Relaxed structures from a DFT study of these cases:
- H2O adsorbed on a full inhibitor layer of isopropanol (bound by iPrOH → C3H7O* + ½ H2; 3.8 per nm²) on bare Ru(0001)
- the reaction C3H7O* + H2O → iPrOH + OH* at a full inhibitor layer of isopropanol (bound by iPrOH → C3H7O* + ½ H2; 3.8 per nm²) on bare Ru(0001)

They can include metastable forms and reference structures, such as a clean host or a free molecule. Learned potentials proposed many of the starting structures, and made any amorphous part.

A slab (C18H44O7Ru100), relaxed in r2SCAN+rVV10 with the first 50 atoms held:
169
Lattice="13.485 0 0 -6.7425 11.6784 0 0 0 27.5" pbc="T T F"
Ru 0 1.557 6
Ru 2.697 1.557 6
Ru 5.394 1.557 6
Ru 8.091 1.557 6
Ru 10.788 1.557 6
Ru -1.349 3.893 6
Ru 1.348 3.893 6
Ru 4.045 3.893 6
Ru 6.742 3.893 6
Ru 9.439 3.893 6
Ru -2.697 6.229 6
Ru 0 6.229 6
Ru 2.697 6.229 6
Ru 5.394 6.229 6
Ru 8.091 6.229 6
Ru -4.046 8.564 6
Ru -1.349 8.564 6
Ru 1.348 8.564 6
Ru 4.045 8.564 6
Ru 6.742 8.564 6
Ru -5.394 10.9 6
Ru -2.697 10.9 6
Ru 0 10.9 6
Ru 2.697 10.9 6
Ru 5.394 10.9 6
Ru 1.348 0.779 8.126
Ru 4.045 0.779 8.126
Ru 6.742 0.779 8.126
Ru 9.439 0.779 8.126
Ru 12.136 0.779 8.126
Ru 0 3.114 8.126
Ru 2.697 3.114 8.126
Ru 5.394 3.114 8.126
Ru 8.091 3.114 8.126
Ru 10.788 3.114 8.126
Ru -1.349 5.45 8.126
Ru 1.348 5.45 8.126
Ru 4.045 5.45 8.126
Ru 6.742 5.45 8.126
Ru 9.439 5.45 8.126
Ru -2.697 7.786 8.126
Ru 0 7.786 8.126
Ru 2.697 7.786 8.126
Ru 5.394 7.786 8.126
Ru 8.091 7.786 8.126
Ru -4.046 10.121 8.126
Ru -1.349 10.121 8.126
Ru 1.348 10.121 8.126
Ru 4.045 10.121 8.126
Ru 6.742 10.121 8.126
Ru 5.4 1.559 10.242
Ru 10.785 1.56 10.212
Ru 1.358 3.897 10.22
Ru 4.046 3.879 10.246
Ru -2.694 6.227 10.245
Ru 8.09 6.217 10.233
Ru -4.035 8.572 10.24
Ru 4.042 8.553 10.219
Ru -5.389 10.895 10.215
Ru 8.088 1.545 10.266
Ru -0.004 1.558 10.276
Ru 2.698 1.564 10.271
Ru -1.353 3.892 10.26
Ru 6.74 3.896 10.258
Ru 9.451 3.893 10.266
Ru 0.003 6.232 10.264
Ru 2.681 6.24 10.273
Ru 5.409 6.233 10.255
Ru -1.34 8.562 10.278
Ru 1.349 8.556 10.263
Ru 6.73 8.557 10.269
Ru -2.685 10.89 10.272
Ru -0.011 10.895 10.251
Ru 2.693 10.904 10.269
Ru 5.388 10.906 10.271
Ru 1.335 0.735 12.301
Ru 4.076 0.821 12.307
Ru 6.786 0.801 12.288
Ru 9.425 0.77 12.335
Ru 12.091 0.806 12.313
Ru 0.049 3.142 12.307
Ru 2.692 3.128 12.307
Ru 5.424 3.143 12.294
Ru 8.045 3.137 12.287
Ru 10.792 3.116 12.323
Ru -1.363 5.441 12.288
Ru 1.345 5.445 12.339
Ru 4.095 5.425 12.277
Ru 6.71 5.424 12.304
Ru 9.44 5.469 12.329
Ru 0.029 7.746 12.306
Ru 8.117 7.734 12.287
Ru -2.717 7.756 12.305
Ru 2.7 7.791 12.348
Ru 5.385 7.78 12.32
Ru -4.079 10.137 12.293
Ru -1.327 10.096 12.35
Ru 4.054 10.07 12.303
Ru 6.785 10.146 12.293
Ru 1.333 10.161 12.297
O 10.711 1.581 13.827
O 1.409 3.874 13.847
O 4.109 8.566 13.841
O 9.401 7.013 13.865
O -5.395 10.818 13.862
O -1.379 10.274 14.407
O 4.333 0.814 14.466
H 5.037 1.472 14.566
H 0.653 10.026 14.646
H -1.935 11.545 14.565
H -0.468 7.824 14.848
H 8.931 3.062 15.149
H 5.861 11.245 15.082
H -2.065 3.7 15.223
H 3.521 4.655 15.223
H 7.143 7.349 15.173
C -0.289 9.938 15.237
H 8.495 1.354 15.27
C 10.612 1.727 15.259
H -0.858 2.429 15.329
H 3.426 2.89 15.328
C 1.519 3.871 15.285
H 4.934 6.566 15.317
C 9.274 7.045 15.294
C 4.328 8.632 15.263
H 7.608 9.456 15.289
C -5.61 10.52 15.257
H 3.287 10.514 15.316
H 7.628 5.663 15.372
H 1.249 5.99 15.438
H 5.34 9.035 15.386
H -0.255 5.073 15.479
H -2.217 6.261 15.469
C 9.196 2.112 15.626
H 1.032 2.948 15.623
H -3.981 8.075 15.592
H -3.501 10.229 15.6
H 10.85 0.745 15.682
C 11.646 2.738 15.686
C 2.979 3.822 15.676
H 9.976 5.068 15.689
C 7.853 6.691 15.679
H 3.234 6.853 15.727
C -0.435 8.506 15.71
H 0.27 0.73 15.764
C 0.782 5.078 15.819
C 4.25 7.238 15.84
H 2.319 9.124 15.81
C 6.719 11.357 15.752
C -3.205 6.094 15.899
C 3.311 9.572 15.869
H 6.664 0.261 16.033
H 2.64 0.138 16.081
C -4.346 10.753 16.052
H -1.374 8.397 16.26
H 0.389 8.199 16.358
C -0.212 10.919 16.398
H 9.095 2.217 16.709
H 11.671 2.852 16.772
H 3.084 3.882 16.763
H 7.714 6.773 16.761
H 6.426 11.063 16.764
H 0.796 5.094 16.912
H 4.506 7.248 16.903
H 3.547 9.774 16.917
H -3.146 6.228 16.983
H -1.136 10.879 16.983
H -4.483 10.39 17.074
H 0.627 10.68 17.054

A slab (C18H44O7Ru100), relaxed in r2SCAN+rVV10 with the first 50 atoms held:
169
Lattice="13.485 0 0 -6.7425 11.6784 0 0 0 27.5" pbc="T T F"
Ru 0 1.557 6
Ru 2.697 1.557 6
Ru 5.394 1.557 6
Ru 8.091 1.557 6
Ru 10.788 1.557 6
Ru -1.349 3.893 6
Ru 1.348 3.893 6
Ru 4.045 3.893 6
Ru 6.742 3.893 6
Ru 9.439 3.893 6
Ru -2.697 6.229 6
Ru 0 6.229 6
Ru 2.697 6.229 6
Ru 5.394 6.229 6
Ru 8.091 6.229 6
Ru -4.046 8.564 6
Ru -1.349 8.564 6
Ru 1.348 8.564 6
Ru 4.045 8.564 6
Ru 6.742 8.564 6
Ru -5.394 10.9 6
Ru -2.697 10.9 6
Ru 0 10.9 6
Ru 2.697 10.9 6
Ru 5.394 10.9 6
Ru 1.348 0.779 8.126
Ru 4.045 0.779 8.126
Ru 6.742 0.779 8.126
Ru 9.439 0.779 8.126
Ru 12.136 0.779 8.126
Ru 0 3.114 8.126
Ru 2.697 3.114 8.126
Ru 5.394 3.114 8.126
Ru 8.091 3.114 8.126
Ru 10.788 3.114 8.126
Ru -1.349 5.45 8.126
Ru 1.348 5.45 8.126
Ru 4.045 5.45 8.126
Ru 6.742 5.45 8.126
Ru 9.439 5.45 8.126
Ru -2.697 7.786 8.126
Ru 0 7.786 8.126
Ru 2.697 7.786 8.126
Ru 5.394 7.786 8.126
Ru 8.091 7.786 8.126
Ru -4.046 10.121 8.126
Ru -1.349 10.121 8.126
Ru 1.348 10.121 8.126
Ru 4.045 10.121 8.126
Ru 6.742 10.121 8.126
Ru 5.4 1.558 10.243
Ru 10.785 1.56 10.209
Ru 1.358 3.9 10.221
Ru 4.046 3.88 10.247
Ru -2.695 6.229 10.241
Ru 8.09 6.217 10.235
Ru -4.037 8.573 10.249
Ru 4.043 8.552 10.219
Ru -5.39 10.896 10.216
Ru 8.087 1.545 10.264
Ru -0.001 1.563 10.267
Ru 2.699 1.568 10.267
Ru -1.355 3.889 10.264
Ru 6.741 3.895 10.257
Ru 9.449 3.886 10.26
Ru 0.002 6.236 10.261
Ru 2.683 6.241 10.27
Ru 5.409 6.235 10.258
Ru -1.342 8.563 10.278
Ru 1.348 8.555 10.262
Ru 6.734 8.552 10.28
Ru -2.689 10.891 10.275
Ru -0.013 10.895 10.253
Ru 2.691 10.907 10.267
Ru 5.391 10.902 10.265
Ru 1.329 0.739 12.292
Ru 4.076 0.822 12.307
Ru 6.79 0.801 12.291
Ru 9.429 0.769 12.34
Ru 12.095 0.801 12.298
Ru 0.048 3.145 12.31
Ru 2.687 3.133 12.308
Ru 5.43 3.143 12.294
Ru 8.047 3.134 12.286
Ru 10.792 3.106 12.327
Ru -1.358 5.444 12.284
Ru 1.348 5.448 12.332
Ru 4.094 5.425 12.278
Ru 6.709 5.426 12.304
Ru 9.441 5.47 12.305
Ru -2.713 7.747 12.308
Ru 8.109 7.725 12.304
Ru 0.031 7.753 12.305
Ru 2.697 7.792 12.349
Ru 5.386 7.783 12.332
Ru -4.08 10.145 12.299
Ru 4.048 10.073 12.298
Ru 6.778 10.149 12.296
Ru 1.328 10.159 12.295
Ru -1.336 10.094 12.351
O 10.775 1.518 13.82
O 4.089 8.592 13.84
O 1.418 3.924 13.864
O 9.454 6.922 13.883
O -5.466 10.943 13.852
O 4.322 0.803 14.449
O -1.483 10.255 14.416
H -1.974 11.489 14.549
H 5.043 1.436 14.578
H 0.533 9.997 14.724
H -0.557 7.815 14.897
H 10.479 4.724 15.047
H 3.652 4.619 15.136
H -1.914 6.112 15.128
H -0.574 1.821 15.239
H 8.013 5.051 15.178
H 1.515 6.184 15.239
H 7.442 8.829 15.237
C 10.822 1.371 15.252
H 3.395 2.879 15.326
C 1.585 4.039 15.296
C 9.494 6.607 15.283
H 5.277 6.836 15.305
C 4.256 8.729 15.265
C -0.419 9.922 15.288
H 2.82 10.338 15.323
C -5.821 10.967 15.251
H 6.586 11.184 15.274
H 10.978 0.299 15.43
H 8.686 1.214 15.395
H 1.646 1.3 15.372
H 5.137 9.37 15.395
H -0.05 5.416 15.508
C -2.826 5.681 15.544
H 7.348 6.662 15.462
H 9.307 2.854 15.618
H -1.601 3.213 15.596
C 3.046 3.863 15.644
H 1.004 3.222 15.737
C 8.175 5.996 15.707
H 2.166 8.738 15.695
C 9.495 1.8 15.837
C 12.013 2.144 15.77
C 1.011 5.359 15.753
H 3.593 6.77 15.836
H -3.83 7.554 15.806
C -0.596 8.494 15.759
H -4.462 9.427 15.776
C 3.026 9.395 15.836
C -5.539 9.601 15.824
C 4.506 7.366 15.869
C 1.682 0.383 15.961
H 2.73 0.114 16.082
H 6.558 0.247 16.079
H -1.574 8.382 16.235
C -0.366 10.91 16.442
H 0.178 8.194 16.47
H -2.685 5.517 16.616
H 3.194 3.959 16.723
H 12.152 1.972 16.841
H 1.128 5.478 16.833
H 8.169 5.806 16.783
H 1.239 0.571 16.943
H 9.49 1.657 16.92
H 4.826 7.459 16.91
H 7.621 9.533 16.865
H 3.154 9.589 16.905
H -1.311 10.903 16.992
H 0.44 10.65 17.132

A slab (C18H42O6Ru100), relaxed in r2SCAN+rVV10 with the first 50 atoms held:
166
Lattice="13.485 0 0 -6.7425 11.6784 0 0 0 27.5" pbc="T T F"
Ru 0 1.557 6
Ru 2.697 1.557 6
Ru 5.394 1.557 6
Ru 8.091 1.557 6
Ru 10.788 1.557 6
Ru -1.349 3.893 6
Ru 1.348 3.893 6
Ru 4.045 3.893 6
Ru 6.742 3.893 6
Ru 9.439 3.893 6
Ru -2.697 6.229 6
Ru 0 6.229 6
Ru 2.697 6.229 6
Ru 5.394 6.229 6
Ru 8.091 6.229 6
Ru -4.046 8.564 6
Ru -1.349 8.564 6
Ru 1.348 8.564 6
Ru 4.045 8.564 6
Ru 6.742 8.564 6
Ru -5.394 10.9 6
Ru -2.697 10.9 6
Ru 0 10.9 6
Ru 2.697 10.9 6
Ru 5.394 10.9 6
Ru 1.348 0.779 8.126
Ru 4.045 0.779 8.126
Ru 6.742 0.779 8.126
Ru 9.439 0.779 8.126
Ru 12.136 0.779 8.126
Ru 0 3.114 8.126
Ru 2.697 3.114 8.126
Ru 5.394 3.114 8.126
Ru 8.091 3.114 8.126
Ru 10.788 3.114 8.126
Ru -1.349 5.45 8.126
Ru 1.348 5.45 8.126
Ru 4.045 5.45 8.126
Ru 6.742 5.45 8.126
Ru 9.439 5.45 8.126
Ru -2.697 7.786 8.126
Ru 0 7.786 8.126
Ru 2.697 7.786 8.126
Ru 5.394 7.786 8.126
Ru 8.091 7.786 8.126
Ru -4.046 10.121 8.126
Ru -1.349 10.121 8.126
Ru 1.348 10.121 8.126
Ru 4.045 10.121 8.126
Ru 6.742 10.121 8.126
Ru 10.788 1.562 10.211
Ru 1.357 3.9 10.216
Ru -2.693 6.231 10.241
Ru 8.091 6.218 10.239
Ru 4.047 8.55 10.217
Ru -5.386 10.897 10.216
Ru -0.009 10.901 10.219
Ru 0.004 1.564 10.27
Ru 2.698 1.569 10.258
Ru 5.408 1.563 10.255
Ru 8.081 1.557 10.264
Ru -1.355 3.892 10.267
Ru 4.044 3.877 10.261
Ru 6.742 3.9 10.255
Ru 9.445 3.892 10.267
Ru 0.004 6.234 10.256
Ru 2.683 6.237 10.271
Ru 5.41 6.236 10.261
Ru -4.042 8.574 10.251
Ru -1.348 8.567 10.271
Ru 1.355 8.56 10.271
Ru 6.734 8.552 10.282
Ru -2.696 10.884 10.271
Ru 2.691 10.902 10.267
Ru 5.392 10.902 10.262
Ru 1.346 0.73 12.303
Ru 4.043 0.833 12.278
Ru 6.739 0.776 12.329
Ru 9.472 0.797 12.302
Ru 12.097 0.803 12.299
Ru 0.054 3.148 12.308
Ru 2.71 3.104 12.332
Ru 5.408 3.122 12.308
Ru 8.042 3.137 12.29
Ru 10.791 3.11 12.332
Ru 4.094 5.428 12.279
Ru 6.713 5.427 12.31
Ru -1.356 5.455 12.289
Ru 1.349 5.461 12.34
Ru 9.449 5.47 12.316
Ru 0.023 7.727 12.298
Ru 8.111 7.728 12.306
Ru -2.703 7.777 12.316
Ru 2.698 7.79 12.344
Ru 5.391 7.782 12.341
Ru -4.054 10.15 12.326
Ru -1.346 10.124 12.321
Ru 4.047 10.075 12.289
Ru 6.781 10.148 12.293
Ru 1.298 10.154 12.303
O 10.787 1.54 13.834
O 4.062 8.615 13.836
O 1.441 3.934 13.854
O -4.016 6.973 13.864
O -5.497 10.922 13.867
O -0.079 10.932 13.859
H 4.676 0.49 15.074
H 3.632 4.795 15.102
H -2.626 5.128 15.136
H 2.671 10.406 15.11
C -5.874 11.07 15.246
H 6.582 11.456 15.228
H 1.866 1.29 15.284
H 6.143 1.441 15.31
H 8.65 1.417 15.347
C 10.798 1.479 15.27
H -0.587 1.907 15.288
H 3.528 3.045 15.282
C 1.618 4.054 15.283
H 8.278 5.075 15.32
H 1.397 6.193 15.264
H -1.799 6.691 15.251
C 9.547 6.809 15.284
C 4.127 8.838 15.256
H 7.158 8.967 15.304
H -1.943 9.605 15.271
C -0.293 10.981 15.282
H -0.362 8.827 15.389
H 4.969 9.526 15.406
H 10.918 0.416 15.522
H 9.342 3.036 15.501
H -1.613 3.321 15.531
H -0.112 5.307 15.487
H 7.414 6.605 15.454
H 5.242 7.016 15.499
H 1.998 8.824 15.526
C 5.627 0.529 15.617
C 3.094 3.991 15.615
C -2.644 6.108 15.624
H 1.107 3.193 15.725
H -3.915 7.819 15.706
C 2.841 9.499 15.698
C -0.948 9.687 15.723
H 0.699 11.069 15.741
C 9.472 1.988 15.787
C 11.988 2.263 15.775
C 0.944 5.324 15.753
C 8.315 6.074 15.765
C 1.791 0.393 15.903
H 3.52 6.877 15.877
C 7.643 9.722 15.928
C 4.392 7.527 15.957
H -3.952 11.645 16.008
H -4.807 9.425 16.097
H 5.421 0.575 16.69
H 3.247 4.096 16.692
H -2.539 5.975 16.705
H 1.034 5.429 16.838
H -1.04 9.654 16.812
H 2.881 9.759 16.759
H 1.424 0.67 16.895
H 9.421 1.909 16.876
H 12.095 2.158 16.858
H 8.317 5.983 16.854
H 7.136 9.764 16.896
H 4.607 7.694 17.016

A slab (C15H36O6Ru100), relaxed in r2SCAN+rVV10 with the first 50 atoms held:
157
Lattice="13.485 0 0 -6.7425 11.6784 0 0 0 27.5" pbc="T T F"
Ru 0 1.557 6
Ru 2.697 1.557 6
Ru 5.394 1.557 6
Ru 8.091 1.557 6
Ru 10.788 1.557 6
Ru -1.349 3.893 6
Ru 1.348 3.893 6
Ru 4.045 3.893 6
Ru 6.742 3.893 6
Ru 9.439 3.893 6
Ru -2.697 6.229 6
Ru 0 6.229 6
Ru 2.697 6.229 6
Ru 5.394 6.229 6
Ru 8.091 6.229 6
Ru -4.046 8.564 6
Ru -1.349 8.564 6
Ru 1.348 8.564 6
Ru 4.045 8.564 6
Ru 6.742 8.564 6
Ru -5.394 10.9 6
Ru -2.697 10.9 6
Ru 0 10.9 6
Ru 2.697 10.9 6
Ru 5.394 10.9 6
Ru 1.348 0.779 8.126
Ru 4.045 0.779 8.126
Ru 6.742 0.779 8.126
Ru 9.439 0.779 8.126
Ru 12.136 0.779 8.126
Ru 0 3.114 8.126
Ru 2.697 3.114 8.126
Ru 5.394 3.114 8.126
Ru 8.091 3.114 8.126
Ru 10.788 3.114 8.126
Ru -1.349 5.45 8.126
Ru 1.348 5.45 8.126
Ru 4.045 5.45 8.126
Ru 6.742 5.45 8.126
Ru 9.439 5.45 8.126
Ru -2.697 7.786 8.126
Ru 0 7.786 8.126
Ru 2.697 7.786 8.126
Ru 5.394 7.786 8.126
Ru 8.091 7.786 8.126
Ru -4.046 10.121 8.126
Ru -1.349 10.121 8.126
Ru 1.348 10.121 8.126
Ru 4.045 10.121 8.126
Ru 6.742 10.121 8.126
Ru 5.401 1.555 10.25
Ru 10.783 1.559 10.212
Ru 1.359 3.898 10.215
Ru -2.692 6.231 10.243
Ru 8.09 6.216 10.237
Ru 4.046 8.551 10.221
Ru -5.386 10.893 10.215
Ru -0.009 10.899 10.241
Ru 8.085 1.547 10.26
Ru 0.001 1.564 10.265
Ru 2.705 1.567 10.256
Ru -1.354 3.888 10.267
Ru 4.047 3.88 10.255
Ru 6.743 3.899 10.252
Ru 9.449 3.889 10.262
Ru 0.004 6.23 10.258
Ru 2.683 6.236 10.271
Ru 5.41 6.236 10.262
Ru -4.036 8.573 10.255
Ru -1.353 8.572 10.274
Ru 1.358 8.563 10.261
Ru 6.736 8.554 10.288
Ru -2.697 10.885 10.266
Ru 2.695 10.906 10.268
Ru 5.396 10.899 10.266
Ru 1.348 0.741 12.287
Ru 4.082 0.823 12.284
Ru 6.738 0.819 12.296
Ru 9.446 0.789 12.321
Ru 12.095 0.798 12.295
Ru 0.058 3.141 12.307
Ru 2.715 3.101 12.322
Ru 5.409 3.116 12.309
Ru 8.05 3.135 12.283
Ru 10.79 3.098 12.332
Ru -1.356 5.444 12.289
Ru 1.35 5.447 12.339
Ru 4.093 5.43 12.279
Ru 6.709 5.425 12.305
Ru 9.449 5.473 12.305
Ru 0.022 7.724 12.278
Ru 8.111 7.719 12.31
Ru -2.71 7.758 12.331
Ru 2.702 7.782 12.347
Ru 5.383 7.787 12.343
Ru -1.314 10.113 12.35
Ru 1.277 10.146 12.315
Ru 4.043 10.073 12.291
Ru 6.783 10.147 12.305
Ru -4.047 10.15 12.321
O 10.791 1.505 13.829
O 4.057 8.626 13.845
O -5.411 10.949 13.829
O 1.457 3.919 13.853
O 9.447 6.92 13.894
O -0.016 10.129 14.038
H -0.021 9.283 14.508
H -2.557 5.03 15.003
H 8.344 4.752 15.057
H 3.62 4.871 15.065
H 2.153 1.347 15.155
H -0.534 1.806 15.214
H 2.55 10.32 15.177
C 10.857 1.348 15.259
H 3.608 3.12 15.254
C 1.65 4.04 15.281
H 1.379 6.169 15.302
H 7.354 6.189 15.312
C 9.47 6.574 15.289
C 4.147 8.864 15.264
C -5.451 11.066 15.262
H 3.324 0.057 15.442
H 11 0.272 15.429
H 8.713 1.232 15.436
H -1.871 6.624 15.368
H 7.586 8.968 15.445
H 4.953 9.602 15.383
H -0.115 5.247 15.487
H 5.397 7.13 15.486
H -6.464 11.411 15.508
H -1.565 3.184 15.618
C 3.131 4.043 15.589
C 8.282 5.694 15.611
C -2.684 5.934 15.61
H 2.045 8.687 15.628
H -4.182 9.402 15.56
C 2.318 0.411 15.69
H 9.385 2.857 15.654
H 1.18 3.155 15.725
C 12.06 2.112 15.768
C 0.937 5.282 15.767
H -4.099 7.508 15.847
C 2.833 9.435 15.751
C -5.193 9.701 15.846
C 9.546 1.797 15.863
H 3.696 6.865 15.899
C 4.521 7.576 15.961
H 3.297 4.162 16.664
H 8.239 5.48 16.682
H -2.621 5.666 16.668
H 2.261 0.596 16.766
H 12.217 1.922 16.833
H 2.899 9.7 16.809
H 9.554 1.65 16.945
H 1.013 5.367 16.854
H -5.267 9.716 16.936
H 4.742 7.762 17.014

A slab (C15H36O6Ru100), relaxed in r2SCAN+rVV10 with the first 50 atoms held:
157
Lattice="13.485 0 0 -6.7425 11.6784 0 0 0 27.5" pbc="T T F"
Ru 0 1.557 6
Ru 2.697 1.557 6
Ru 5.394 1.557 6
Ru 8.091 1.557 6
Ru 10.788 1.557 6
Ru -1.348 3.893 6
Ru 1.348 3.893 6
Ru 4.045 3.893 6
Ru 6.742 3.893 6
Ru 9.44 3.893 6
Ru -2.697 6.228 6
Ru 0 6.228 6
Ru 2.697 6.228 6
Ru 5.394 6.228 6
Ru 8.091 6.228 6
Ru -4.045 8.564 6
Ru -1.348 8.564 6
Ru 1.348 8.564 6
Ru 4.045 8.564 6
Ru 6.742 8.564 6
Ru -5.394 10.9 6
Ru -2.697 10.9 6
Ru 0 10.9 6
Ru 2.697 10.9 6
Ru 5.394 10.9 6
Ru 1.348 0.779 8.126
Ru 4.045 0.779 8.126
Ru 6.742 0.779 8.126
Ru 9.44 0.779 8.126
Ru 12.136 0.779 8.126
Ru 0 3.114 8.126
Ru 2.697 3.114 8.126
Ru 5.394 3.114 8.126
Ru 8.091 3.114 8.126
Ru 10.788 3.114 8.126
Ru -1.348 5.45 8.126
Ru 1.348 5.45 8.126
Ru 4.045 5.45 8.126
Ru 6.742 5.45 8.126
Ru 9.44 5.45 8.126
Ru -2.697 7.786 8.126
Ru 0 7.786 8.126
Ru 2.697 7.786 8.126
Ru 5.394 7.786 8.126
Ru 8.091 7.786 8.126
Ru -4.045 10.121 8.126
Ru -1.348 10.121 8.126
Ru 1.348 10.121 8.126
Ru 4.045 10.121 8.126
Ru 6.742 10.121 8.126
Ru 10.782 1.56 10.215
Ru 1.359 3.901 10.218
Ru -2.691 6.23 10.243
Ru 8.088 6.216 10.234
Ru 4.044 8.553 10.222
Ru -5.388 10.893 10.214
Ru -0.009 10.909 10.243
Ru 8.087 1.548 10.261
Ru 0.001 1.565 10.264
Ru 2.705 1.567 10.259
Ru 5.399 1.555 10.251
Ru -1.356 3.892 10.271
Ru 4.049 3.88 10.255
Ru 6.743 3.897 10.254
Ru 9.449 3.889 10.264
Ru 0.004 6.232 10.274
Ru 2.682 6.237 10.267
Ru 5.41 6.233 10.26
Ru -4.036 8.577 10.254
Ru -1.348 8.562 10.258
Ru 1.357 8.553 10.252
Ru 6.735 8.555 10.284
Ru -2.697 10.893 10.274
Ru 2.692 10.913 10.274
Ru 5.398 10.902 10.265
Ru 1.343 0.741 12.289
Ru 4.093 0.814 12.292
Ru 6.738 0.819 12.31
Ru 9.434 0.782 12.335
Ru 12.095 0.8 12.295
Ru 0.054 3.145 12.309
Ru 2.705 3.111 12.32
Ru 5.411 3.11 12.31
Ru 8.048 3.133 12.287
Ru 10.791 3.11 12.335
Ru -1.362 5.441 12.294
Ru 1.357 5.442 12.326
Ru 4.095 5.43 12.279
Ru 6.709 5.424 12.304
Ru 9.444 5.469 12.308
Ru 8.109 7.724 12.305
Ru -2.734 7.758 12.315
Ru 0.01 7.791 12.32
Ru 2.731 7.781 12.328
Ru 5.384 7.79 12.338
Ru -1.323 10.105 12.323
Ru 1.293 10.145 12.297
Ru 4.051 10.077 12.291
Ru 6.782 10.147 12.304
Ru -4.054 10.154 12.323
O 10.792 1.521 13.828
O -5.442 10.947 13.838
O 1.455 3.932 13.866
O 9.46 6.946 13.879
O 4.064 8.635 13.852
O -0.006 9.37 13.877
H -0.068 9.526 14.824
H 3.649 4.866 15.043
H -2.503 5.114 15.019
H 8.397 4.837 15.143
H 2.017 1.381 15.154
H -0.526 1.88 15.185
H 1.425 6.223 15.226
H 2.581 10.346 15.17
C 10.87 1.394 15.26
H 3.592 3.12 15.27
C 1.659 4.089 15.287
H -1.814 6.724 15.294
C 9.526 6.663 15.285
C 4.159 8.879 15.267
C -5.599 11.105 15.258
H 8.727 1.287 15.446
H 7.413 6.279 15.387
H 7.456 9.004 15.436
H 4.968 9.614 15.385
H 6.858 11.461 15.407
H 11.022 0.323 15.453
H -0.079 5.336 15.482
H 5.397 7.137 15.494
H 3.156 0.102 15.583
H 9.403 2.91 15.643
H -1.571 3.247 15.585
C 3.141 4.062 15.588
C -2.615 6.042 15.592
H 2.055 8.717 15.63
C 2.134 0.464 15.735
C 12.069 2.178 15.747
C 0.98 5.364 15.738
C 8.35 5.794 15.672
H 1.17 3.232 15.763
H -4.031 7.623 15.8
H -4.358 9.475 15.807
C 2.849 9.46 15.754
C 9.563 1.852 15.866
H 3.696 6.885 15.911
C -5.405 9.763 15.916
C 4.525 7.591 15.969
H 3.317 4.2 16.658
H 8.341 5.61 16.75
H -2.518 5.82 16.658
H 1.988 0.688 16.795
H 12.241 2.003 16.812
H 1.08 5.494 16.818
H 2.918 9.732 16.81
H 9.576 1.72 16.95
H 4.751 7.779 17.022
H -5.649 9.808 16.98
